PET-MAD-S 1.6 (machine-learned potential) gives HfZr4TiN6 (#8) an incompressibility of 238 GPa. PW91 gives a (11-20) slab of In2AlP2As (#156) (10.4 Å thick film) a calculated minimum direct energy gap of 1.277 eV. DFT-PBEsol predicts that a neutral Al vacancy (next to 3 Al and 8 Cu) in AlCu (P-1) (30-atom cell, Al-rich) (remark: doubtful: it includes the strain energy of another functional's geometry) has a formation energy of 2.18 eV. DFT-PBE predicts that HfTaMoNb2C5 (#44) (remark: doubtful: the cell and its end members may not have kept one structure) has an energy relative to the composition-weighted average of HfTa2Nb2C5 and HfMo2Nb2C5 in their Imm2 forms of -2.196 meV atom⁻¹. WC predicts that diamond-cubic germanium (#227) (remark: doubtful) has an electronic DOS in a window of about ±0.4 eV centered on the Fermi energy of 0.034 states/eV per atom. DFT-PBEsol gives a (001) slab of yttrium niobate (YNbO4) (#13) (10.5 Å thick film) a calculated E_gap of 3.48 eV. Experimentally, bulk YNbO4 (C2/c) has an optical gap of 4.3 eV (luminescence excitation spectrum). DFT (LDA) gives a (11-20) slab of potassium yttrium tetrafluoride (KYF4) (#166) (6.0 Å thick film) a surface energy of 0.65 J/m2. DFT-PBEsol gives a (001)-oriented film of nickel (Ni) (≈9 Å thick, Ni → Pd substitution at the outermost Ni sites) an average nearest-neighbor distance ⟨dNN⟩ of 2.448 Å, a height difference Δz between the highest and lowest atoms of 7.373 Å and a nearest-neighbor distance between a substituted site and the rest of the film of 2.614 Å. SCAN gives a (010) slab of ordered Sc0.75In0.25N (#11) (4.9 Å thick film) an electron affinity (EA) of 3.19 eV. DFT-HSE06 gives a (11-20) slab of PbSnTe2 (#166) (4.5 Å thick film) a calculated E_gap of 1.33 eV. DFT-PBEsol predicts that SnGeSi (#46) has a cell volume per atom of 25.2 A^3/atom. Stillinger-Weber (force field) predicts that a (11-20) slab of Zn3SeTe2 (#156) (8.4 Å thick film) has a surface energy of 0.75 J/m2. DFT-PBE gives Sn substituting for Sb (next to 1 Ga and 3 In) in InGaSb2 (P3m1) (12.5% Sn) an a-axis lattice constant of 4.497 Å, a cell length c of 7.573 Å, an average distance from the dopant site to its 4 nearest neighbors of 2.772 Å and an atomic volume change ΔΩ/Ω0 of -0.337 %. Stillinger-Weber (force field) predicts that ordered Cd0.6Zn0.4Te (#44) has a cell volume per atom of 31.6 A^3/atom. DFT-PBEsol predicts that a (10-10) slab of WZ aluminum arsenide (17.4 Å thick film) has an electron affinity (EA) of 3.88 eV. In experiments on AlAs (zincblende, F-43m), the electron affinity is 3.5 eV (298 K). MACE-MPA-0 (machine-learned potential) gives a (010) slab of In2GaAl2As5 (#8) (8.3 Å thick film) a surface energy of 0.51 J/m2. DFT-r2SCAN predicts that a neutral carbon vacancy (V_C) (site 1 of 4) in GeSi4C4Sn (#156) (30-atom simulation cell) has an electronic DOS in a window of about ±0.4 eV centered on the Fermi energy of 0.140 states/eV per atom. DFT-PBEsol predicts that a (110) slab of ordered Ta0.5Nb0.5C (#123) (6.7 Å thick film) has a workfunction of 3.57 eV. PBE0@PBE gives Zn3InAlO6 (#160) a calculated largest spacing between adjacent energy levels near the Fermi level of 3.926 eV and a calculated ε(lowest unoccupied) − ε(highest occupied) of 3.926 eV. DFT-r2SCAN gives a neutral oxygen vacancy (V_O) (1-fold site) in tetragonal lead titanate (#99) (30-atom simulation cell, with respect to the elemental phases) a formation energy of 5.52 eV. DFT-PBE predicts that a (010) film of IrNiSi2 (about 12 Å thick (on the ordered crystal's own axes), with Pt for the outermost Ir) has an average nearest-neighbor distance ⟨dNN⟩ of 2.342 Å, a height difference Δz between the highest and lowest atoms of 10.71 Å and a nearest-neighbor distance between a substituted site and the rest of the film of 2.357 Å. DFT-PBEsol predicts that a phosphorus dopant on a carbon site (P_C) in 3C-silicon carbide (P doping level: 3.7%) (remark: doubtful) has a total spin moment per cell of 0.006 μB and a largest local spin magnetic moment μ_spin of 0.000 μB. rev-vdW-DF2 predicts that a neutral tellurium vacancy (V_Te) (next to 3 W) in NbWTe4 (#187) (24-atom simulation cell) has a mean outward displacement of first-shell atoms from the defect site of -0.191 Å and a maximum host-atom displacement of 0.246 Å. PET-MAD-S 1.6+D3(BJ) (machine-learned potential) predicts that a sheet of Hf3S4Se2 (C2/m) (1 layer) has a cleavage energy of 0.34 J/m2. HSE06@PBE predicts that the (11-20) surface of InAlSb2 (P3m1) (8.9 Å film) has a calculated E_gap of 1.50 eV. DFT-PBE gives CSi3 (R3m) (remark: doubtful) an electronic DOS in a window of about ±0.4 eV centered on the Fermi energy of 0.200 states/eV per atom. DFT-r2SCAN predicts that the (10-10) surface of Mo3CrN4 (P-3m1) (9.8 Å film) (remark: doubtful) has a workfunction of 4.77 eV. DFT-PBE predicts that a (110) slab of B19 TiPd (#51) (9.6 Å thick film) has a workfunction of 4.10 eV. PET-OMat-S+D3(BJ) (machine-learned potential) predicts that a free-standing 2D crystal of Sb4S3SeTe2 (#6) (2L) has a cleavage energy of 0.35 J/m2. PW91 predicts that a neutral oxygen vacancy (V_O) in magnesium hafnate (MgHfO3) (#161) (40-atom simulation cell, with respect to the elemental phases) (remark: doubtful: it includes the strain energy of another functional's geometry) has a formation energy of 6.88 eV. BLYP predicts that a neutral sulfur vacancy (V_S) (site 2 of 2) in Sc2GaAlS6 (#146) (30-atom simulation cell, with respect to the elemental phases) (remark: doubtful: it includes the strain energy of another functional's geometry) has a formation energy of 1.34 eV. vdW-DF-C09 gives a neutral titanium-on-silicon antisite defect (Ti_Si) (next to 4 Si, 2 Ti and 2 Zr) in ordered Zr0.25Ti0.75Si2 (#38) (36-atom simulation cell, with respect to the elemental phases) (remark: doubtful: it includes the strain energy of another functional's geometry) a formation energy of 1.34 eV.